Co5Ni [P-62m] by r2SCAN → Fermi-level DOS projected onto Co 3d orbitals (per eV per Co atom) 0.74, Fermi-level DOS projected onto Ni 3d orbitals (per eV per Ni atom) 0.74
Ba₇Pd₂In₂ [Cmmm] by r2SCAN → Fermi-level DOS projected onto Ba 5d orbitals (per eV per Ba atom) 0.92, Fermi-level DOS projected onto Pd 4d orbitals (per eV per Pd atom) 0.071, Fermi-level DOS projected onto In 5s orbitals (per eV per In atom) 0.041, Fermi-level DOS projected onto In 5p orbitals (per eV per In atom) 0.78
Lu₂Ni₁₂P₇ [P6̄] by r2SCAN → Fermi-level DOS projected onto Lu 5d orbitals (per eV per Lu atom) 0.39, Fermi-level DOS projected onto Lu 4f orbitals (per eV per Lu atom) 0.003, Fermi-level DOS projected onto Ni 3d orbitals (per eV per Ni atom) 0.55, Fermi-level DOS projected onto P 3p orbitals (per eV per P atom) 0.28
Sr₅Zn₅Ga₂ [C2/m] by r2SCAN → Fermi-level DOS projected onto Sr 4d orbitals (per eV per Sr atom) 0.78, Fermi-level DOS projected onto Zn 3d orbitals (per eV per Zn atom) 0.008, Fermi-level DOS projected onto Ga 4s orbitals (per eV per Ga atom) 0.020, Fermi-level DOS projected onto Ga 4p orbitals (per eV per Ga atom) 1.04
Sc₃Au₂In [P4/mmm] by r2SCAN → Fermi-level DOS projected onto Sc 3d orbitals (per eV per Sc atom) 1.00, Fermi-level DOS projected onto Au 5d orbitals (per eV per Au atom) 0.098, Fermi-level DOS projected onto In 5s orbitals (per eV per In atom) 0.023, Fermi-level DOS projected onto In 5p orbitals (per eV per In atom) 0.22
Sc4IrPd3 [P4/mmm] by r2SCAN → Fermi-level DOS projected onto Sc 3d orbitals (per eV per Sc atom) 0.54, Fermi-level DOS projected onto Ir 5d orbitals (per eV per Ir atom) 0.52, Fermi-level DOS projected onto Pd 4d orbitals (per eV per Pd atom) 0.19
CaPdIn [Pnma] by r2SCAN → Fermi-level DOS projected onto Ca 3d orbitals (per eV per Ca atom) 0.29, Fermi-level DOS projected onto Pd 4d orbitals (per eV per Pd atom) 0.18, Fermi-level DOS projected onto In 5s orbitals (per eV per In atom) 0.057, Fermi-level DOS projected onto In 5p orbitals (per eV per In atom) 0.63
Y₃Pt₄Si₄ [Immm] by r2SCAN → Fermi-level DOS projected onto Y 4d orbitals (per eV per Y atom) 0.46, Fermi-level DOS projected onto Pt 5d orbitals (per eV per Pt atom) 0.20, Fermi-level DOS projected onto Si 3p orbitals (per eV per Si atom) 0.25
VMoCo₆ [P4/mmm] by r2SCAN → Fermi-level DOS projected onto V 3d orbitals (per eV per V atom) 0.14, Fermi-level DOS projected onto Mo 4d orbitals (per eV per Mo atom) 0.14, Fermi-level DOS projected onto Co 3d orbitals (per eV per Co atom) 0.44
Zr₃S₄ [P1̄] by r2SCAN → Fermi-level DOS projected onto Zr 4d orbitals (per eV per Zr atom) 0.65, Fermi-level DOS projected onto S 3p orbitals (per eV per S atom) 0.063
Co2Ni3Pt3 [Immm] by r2SCAN → Fermi-level DOS projected onto Co 3d orbitals (per eV per Co atom) 0.98, Fermi-level DOS projected onto Ni 3d orbitals (per eV per Ni atom) 0.98, Fermi-level DOS projected onto Pt 5d orbitals (per eV per Pt atom) 0.44
Y₃Ir₇Si₄ [C2/m] by r2SCAN → Fermi-level DOS projected onto Y 4d orbitals (per eV per Y atom) 0.33, Fermi-level DOS projected onto Ir 5d orbitals (per eV per Ir atom) 0.32, Fermi-level DOS projected onto Si 3p orbitals (per eV per Si atom) 0.21
Fe₁₃Ga₉ [C2/m] by r2SCAN → Fermi-level DOS projected onto Fe 3d orbitals (per eV per Fe atom) 0.49, Fermi-level DOS projected onto Ga 4s orbitals (per eV per Ga atom) 0.037, Fermi-level DOS projected onto Ga 4p orbitals (per eV per Ga atom) 0.21
LaIrIn2Bi [P4/mmm] by r²SCAN+rVV10 → Fermi-level DOS projected onto Bi 6p orbitals (per eV per Bi atom) 1.26
Y₂Ir₃AuSi₄ [P4̄m2] by r2SCAN → Fermi-level DOS projected onto Y 4d orbitals (per eV per Y atom) 0.60, Fermi-level DOS projected onto Ir 5d orbitals (per eV per Ir atom) 0.53, Fermi-level DOS projected onto Au 5d orbitals (per eV per Au atom) 0.24, Fermi-level DOS projected onto Si 3p orbitals (per eV per Si atom) 0.31
La₈In₃Sn [Pmmn] by r2SCAN → Fermi-level DOS projected onto La 5d orbitals (per eV per La atom) 0.80, Fermi-level DOS projected onto La 4f orbitals (per eV per La atom) 0.088, Fermi-level DOS projected onto In 5s orbitals (per eV per In atom) 0.019, Fermi-level DOS projected onto In 5p orbitals (per eV per In atom) 0.36, Fermi-level DOS projected onto Sn 5s orbitals (per eV per Sn atom) 0.008, Fermi-level DOS projected onto Sn 5p orbitals (per eV per Sn atom) 0.13
BaMgPt₂Zn [I4̄m2] by r2SCAN → Fermi-level DOS projected onto Ba 5d orbitals (per eV per Ba atom) 0.41, Fermi-level DOS projected onto Pt 5d orbitals (per eV per Pt atom) 0.18, Fermi-level DOS projected onto Zn 3d orbitals (per eV per Zn atom) 0.007
Sc3TaRh4 [P4/mmm] by r2SCAN → Fermi-level DOS projected onto Sc 3d orbitals (per eV per Sc atom) 0.29, Fermi-level DOS projected onto Ta 5d orbitals (per eV per Ta atom) 1.25, Fermi-level DOS projected onto Rh 4d orbitals (per eV per Rh atom) 0.45
LaHfPd₂ [P4/mmm] by r2SCAN → Fermi-level DOS projected onto La 5d orbitals (per eV per La atom) 1.04, Fermi-level DOS projected onto La 4f orbitals (per eV per La atom) 0.12, Fermi-level DOS projected onto Hf 5d orbitals (per eV per Hf atom) 0.79, Fermi-level DOS projected onto Pd 4d orbitals (per eV per Pd atom) 0.17
VCr4Al [P4/mmm] by r2SCAN → Fermi-level DOS projected onto V 3d orbitals (per eV per V atom) 1.11, Fermi-level DOS projected onto Cr 3d orbitals (per eV per Cr atom) 0.36, Fermi-level DOS projected onto Al 3p orbitals (per eV per Al atom) 0.15
TiNiRuRh [Pmmm] by r2SCAN → Fermi-level DOS projected onto Ti 3d orbitals (per eV per Ti atom) 0.59, Fermi-level DOS projected onto Ni 3d orbitals (per eV per Ni atom) 0.56, Fermi-level DOS projected onto Ru 4d orbitals (per eV per Ru atom) 1.25, Fermi-level DOS projected onto Rh 4d orbitals (per eV per Rh atom) 0.62
Ba₃Au₃Zn₂ [Cmcm] by r2SCAN → Fermi-level DOS projected onto Ba 5d orbitals (per eV per Ba atom) 0.95, Fermi-level DOS projected onto Au 5d orbitals (per eV per Au atom) 0.047, Fermi-level DOS projected onto Zn 3d orbitals (per eV per Zn atom) 0.005
YScZn [I4mm] by r2SCAN → Fermi-level DOS projected onto Y 4d orbitals (per eV per Y atom) 0.98, Fermi-level DOS projected onto Sc 3d orbitals (per eV per Sc atom) 1.07, Fermi-level DOS projected onto Zn 3d orbitals (per eV per Zn atom) 0.013
AgSbSe2 [Cm] by r²SCAN+rVV10 → Fermi-level DOS projected onto Ag 4d orbitals (per eV per Ag atom) 0.011, Fermi-level DOS projected onto Sb 5s orbitals (per eV per Sb atom) 0.007, Fermi-level DOS projected onto Sb 5p orbitals (per eV per Sb atom) 0.017, Fermi-level DOS projected onto Se 4p orbitals (per eV per Se atom) 0.025